Computed values

* Mo3Si-on-Mo3Si(110) thermal ALD (Si termination, Mo(N(CH3)2)4 first, SiH2I2 second), doses: 10 Pa for 2 s then 100 Pa for 10 s, with 5 s purges: a mean-field microkinetic model on RPBE//rev-vdW-DF2 (worse than guessing on published processes) (remark: this model missed its lab check; growth from the precursor alone may be false; the model has no sink for the precursor's carbon, so any that stays limits growth; some by-products' volatility is assumed; saturation is unsure, as dense layers rebuild the surface; no growth of Mo3Si; that may be false, as this functional puts deposition too far uphill) net Mo growth per cycle (100 °C) 0.00 atoms/nm², net Si growth per cycle (100 °C) 0.00 atoms/nm², net Mo growth per cycle (200 °C) 0.00 atoms/nm², net Si growth per cycle (200 °C) 0.00 atoms/nm², net Mo growth per cycle (300 °C) 0.00 atoms/nm², net Si growth per cycle (300 °C) 0.00 atoms/nm²
* thermal atomic layer deposition of Mo on Mo(110) using MoOCl4, HI and H2, pulsed in that order, doses: 10 Pa for 2 s then 100 Pa for 10 s then 100 Pa for 10 s, with 5 s purges: a mean-field microkinetic model on RPBE//rev-vdW-DF2 (worse than guessing on published processes) (remark: this model missed its lab check; saturation is unsure, as dense layers rebuild the surface; no growth of Mo; that may be false, as this functional puts deposition too far uphill) net Mo growth per cycle (400 °C) -0.017 atoms/nm²